crystal & symmetry & case & theory & theoretical Eg [eV] \\
\hline
GeSi2 & #141 & - & HSE & 1.03 \\
(11-20)-oriented Li2KAsBr6 surface & #148 & 6.7 Å film & HSEsol & 3.76 \\